Calculated properties

According to r2SCAN, ZrSi2 (P6222) has an absorptive part of the interband relative permittivity at 0.5 eV of 44, an absorptive part of the interband relative permittivity at 0.75 eV of 29, an absorptive part of the interband relative permittivity at 1 eV of 24, an absorptive part of the interband relative permittivity at 1.25 eV of 21, an absorptive part of the interband relative permittivity at 1.5 eV of 22 and an absorptive part of the interband relative permittivity at 2 eV of 22. According to r²SCAN+rVV10, GeHg2Se (Pmn21) has an absorptive part of the interband relative permittivity at 0.5 eV of 15, an absorptive part of the interband relative permittivity at 0.75 eV of 43, an absorptive part of the interband relative permittivity at 1 eV of 34, an absorptive part of the interband relative permittivity at 1.25 eV of 16, an absorptive part of the interband relative permittivity at 1.5 eV of 15 and an absorptive part of the interband relative permittivity at 2 eV of 21. According to r2SCAN, Ge3IrNi4Y2 (P-4m2) has an absorptive part of the interband relative permittivity at 3 eV of 9.8 and an absorptive part of the interband relative permittivity at 5 eV of 7.8. At the r2SCAN level, Nb2TaTi5 (Cm) shows an absorptive part of the interband relative permittivity at 3 eV of 19 and an absorptive part of the interband relative permittivity at 5 eV of 9.4. At the r2SCAN level, Y3RhPd2 (Cmmm) shows an absorptive part of the interband relative permittivity at 3 eV of 6.6 and an absorptive part of the interband relative permittivity at 5 eV of 9.6. According to r2SCAN, Ti3S (I-4) has an absorptive part of the interband relative permittivity at 3 eV of 16 and an absorptive part of the interband relative permittivity at 5 eV of 8.1. At the r2SCAN level, B2Ni6P (Immm) shows an absorptive part of the interband relative permittivity at 0.5 eV of 97, an absorptive part of the interband relative permittivity at 0.75 eV of 71, an absorptive part of the interband relative permittivity at 1 eV of 41, an absorptive part of the interband relative permittivity at 1.25 eV of 27, an absorptive part of the interband relative permittivity at 1.5 eV of 23 and an absorptive part of the interband relative permittivity at 2 eV of 18. At the r2SCAN level, AuInP2 (C2/m) shows an absorptive part of the interband relative permittivity at 0.5 eV of 20, an absorptive part of the interband relative permittivity at 0.75 eV of 20, an absorptive part of the interband relative permittivity at 1 eV of 16, an absorptive part of the interband relative permittivity at 1.25 eV of 16, an absorptive part of the interband relative permittivity at 1.5 eV of 20 and an absorptive part of the interband relative permittivity at 2 eV of 20. According to r2SCAN, Mg2Ir2Si (C2/c) has an absorptive part of the interband relative permittivity at 0.5 eV of 57, an absorptive part of the interband relative permittivity at 0.75 eV of 41, an absorptive part of the interband relative permittivity at 1 eV of 45, an absorptive part of the interband relative permittivity at 1.25 eV of 27, an absorptive part of the interband relative permittivity at 1.5 eV of 19 and an absorptive part of the interband relative permittivity at 2 eV of 14. According to r2SCAN, Cu2PtSc (I4/mmm) has an absorptive part of the interband relative permittivity at 0.5 eV of 23, an absorptive part of the interband relative permittivity at 0.75 eV of 8.8, an absorptive part of the interband relative permittivity at 1 eV of 8.6, an absorptive part of the interband relative permittivity at 1.25 eV of 6.0, an absorptive part of the interband relative permittivity at 1.5 eV of 7.8 and an absorptive part of the interband relative permittivity at 2 eV of 16. At the r2SCAN level, HgLi6Sn (R-3m) shows an absorptive part of the interband relative permittivity at 3 eV of 4.5 and an absorptive part of the interband relative permittivity at 5 eV of 3.1. At the r2SCAN level, As2BaPd5 (Immm) shows an absorptive part of the interband relative permittivity at 0.5 eV of 71, an absorptive part of the interband relative permittivity at 0.75 eV of 29, an absorptive part of the interband relative permittivity at 1 eV of 19, an absorptive part of the interband relative permittivity at 1.25 eV of 14, an absorptive part of the interband relative permittivity at 1.5 eV of 13 and an absorptive part of the interband relative permittivity at 2 eV of 13. According to r2SCAN, Ge3Mg6Sr2 (P-62m) has an absorptive part of the interband relative permittivity at 0.5 eV of 36, an absorptive part of the interband relative permittivity at 0.75 eV of 17, an absorptive part of the interband relative permittivity at 1 eV of 7.6, an absorptive part of the interband relative permittivity at 1.25 eV of 13, an absorptive part of the interband relative permittivity at 1.5 eV of 23 and an absorptive part of the interband relative permittivity at 2 eV of 17. At the r2SCAN level, ZrNb2V9 (R-3m) shows an absorptive part of the interband relative permittivity at 0.5 eV of 135, an absorptive part of the interband relative permittivity at 0.75 eV of 71, an absorptive part of the interband relative permittivity at 1 eV of 50, an absorptive part of the interband relative permittivity at 1.25 eV of 39, an absorptive part of the interband relative permittivity at 1.5 eV of 35 and an absorptive part of the interband relative permittivity at 2 eV of 30. At the r2SCAN level, Fe4MgV (F-43m) shows an absorptive part of the interband relative permittivity at 0.5 eV of 41, an absorptive part of the interband relative permittivity at 0.75 eV of 77, an absorptive part of the interband relative permittivity at 1 eV of 52, an absorptive part of the interband relative permittivity at 1.25 eV of 45, an absorptive part of the interband relative permittivity at 1.5 eV of 25 and an absorptive part of the interband relative permittivity at 2 eV of 24. At the r2SCAN level, TiPd2Bi (P4/mmm) shows an absorptive part of the interband relative permittivity at 0.5 eV of 25, an absorptive part of the interband relative permittivity at 0.75 eV of 18, an absorptive part of the interband relative permittivity at 1 eV of 20, an absorptive part of the interband relative permittivity at 1.25 eV of 32, an absorptive part of the interband relative permittivity at 1.5 eV of 29 and an absorptive part of the interband relative permittivity at 2 eV of 30. At the r2SCAN level, Co2NiAl3 (P4/mmm) shows an absorptive part of the interband relative permittivity at 3 eV of 9.0 and an absorptive part of the interband relative permittivity at 5 eV of 10. At the r2SCAN level, Mn3NZn antiperovskite shows an absorptive part of the interband relative permittivity at 0.5 eV of 52, an absorptive part of the interband relative permittivity at 0.75 eV of 31, an absorptive part of the interband relative permittivity at 1 eV of 26, an absorptive part of the interband relative permittivity at 1.25 eV of 24, an absorptive part of the interband relative permittivity at 1.5 eV of 18 and an absorptive part of the interband relative permittivity at 2 eV of 20. At the r2SCAN level, Cu2HfSn (P63/mmc) shows an absorptive part of the interband relative permittivity at 0.5 eV of 27, an absorptive part of the interband relative permittivity at 0.75 eV of 22, an absorptive part of the interband relative permittivity at 1 eV of 21, an absorptive part of the interband relative permittivity at 1.25 eV of 19, an absorptive part of the interband relative permittivity at 1.5 eV of 22 and an absorptive part of the interband relative permittivity at 2 eV of 25. At the r2SCAN level, RhPd2Cu9 (P4/mmm) shows an absorptive part of the interband relative permittivity at 0.5 eV of 42, an absorptive part of the interband relative permittivity at 0.75 eV of 30, an absorptive part of the interband relative permittivity at 1 eV of 27, an absorptive part of the interband relative permittivity at 1.25 eV of 24, an absorptive part of the interband relative permittivity at 1.5 eV of 23 and an absorptive part of the interband relative permittivity at 2 eV of 17. At the r2SCAN level, Y3Zn9Ga2 (Immm) shows an absorptive part of the interband relative permittivity at 0.5 eV of 84, an absorptive part of the interband relative permittivity at 0.75 eV of 57, an absorptive part of the interband relative permittivity at 1 eV of 42, an absorptive part of the interband relative permittivity at 1.25 eV of 28, an absorptive part of the interband relative permittivity at 1.5 eV of 25 and an absorptive part of the interband relative permittivity at 2 eV of 20. At the r2SCAN level, Ni2Y4Zn5 (P2/m) shows an absorptive part of the interband relative permittivity at 0.5 eV of 102, an absorptive part of the interband relative permittivity at 0.75 eV of 50, an absorptive part of the interband relative permittivity at 1 eV of 32, an absorptive part of the interband relative permittivity at 1.25 eV of 26, an absorptive part of the interband relative permittivity at 1.5 eV of 22 and an absorptive part of the interband relative permittivity at 2 eV of 15. At the r2SCAN level, BiCu2Pd5Sr2 (P4/mbm) shows an absorptive part of the interband relative permittivity at 3 eV of 14 and an absorptive part of the interband relative permittivity at 5 eV of 5.7. At the r2SCAN level, GaLaMg (Pnma) shows an absorptive part of the interband relative permittivity at 0.5 eV of 61, an absorptive part of the interband relative permittivity at 0.75 eV of 52, an absorptive part of the interband relative permittivity at 1 eV of 39, an absorptive part of the interband relative permittivity at 1.25 eV of 34, an absorptive part of the interband relative permittivity at 1.5 eV of 26 and an absorptive part of the interband relative permittivity at 2 eV of 22. According to r2SCAN, Al7AuBa2 (P4mm) has an absorptive part of the interband relative permittivity at 0.5 eV of 62, an absorptive part of the interband relative permittivity at 0.75 eV of 42, an absorptive part of the interband relative permittivity at 1 eV of 27, an absorptive part of the interband relative permittivity at 1.25 eV of 24, an absorptive part of the interband relative permittivity at 1.5 eV of 22 and an absorptive part of the interband relative permittivity at 2 eV of 25. At the r2SCAN level, AuNi2Zn4 (I4/mmm) shows an absorptive part of the interband relative permittivity at 0.5 eV of 70, an absorptive part of the interband relative permittivity at 0.75 eV of 42, an absorptive part of the interband relative permittivity at 1 eV of 36, an absorptive part of the interband relative permittivity at 1.25 eV of 20, an absorptive part of the interband relative permittivity at 1.5 eV of 18 and an absorptive part of the interband relative permittivity at 2 eV of 14. According to r2SCAN, Ge3Ir4TiY2 (P-4m2) has an absorptive part of the interband relative permittivity at 0.5 eV of 58, an absorptive part of the interband relative permittivity at 0.75 eV of 28, an absorptive part of the interband relative permittivity at 1 eV of 24, an absorptive part of the interband relative permittivity at 1.25 eV of 20, an absorptive part of the interband relative permittivity at 1.5 eV of 13 and an absorptive part of the interband relative permittivity at 2 eV of 15. According to r2SCAN, C5Hf4Ta (R-3m) has an absorptive part of the interband relative permittivity at 3 eV of 10 and an absorptive part of the interband relative permittivity at 5 eV of 9.8. At the r²SCAN+rVV10 level, AlBaPt (P4/nmm) shows an absorptive part of the interband relative permittivity at 3 eV of 7.9 and an absorptive part of the interband relative permittivity at 5 eV of 4.8. At the r2SCAN level, Ag3CuPd4 (I4/mmm) shows an absorptive part of the interband relative permittivity at 3 eV of 9.6 and an absorptive part of the interband relative permittivity at 5 eV of 4.6. According to r2SCAN, Ag5Au2Pd5 (C2/m) has an absorptive part of the interband relative permittivity at 0.5 eV of 54, an absorptive part of the interband relative permittivity at 0.75 eV of 28, an absorptive part of the interband relative permittivity at 1 eV of 25, an absorptive part of the interband relative permittivity at 1.25 eV of 23, an absorptive part of the interband relative permittivity at 1.5 eV of 20 and an absorptive part of the interband relative permittivity at 2 eV of 16. At the r2SCAN level, La6Mg23S (Fm-3m) shows an absorptive part of the interband relative permittivity at 3 eV of 10 and an absorptive part of the interband relative permittivity at 5 eV of 3.4.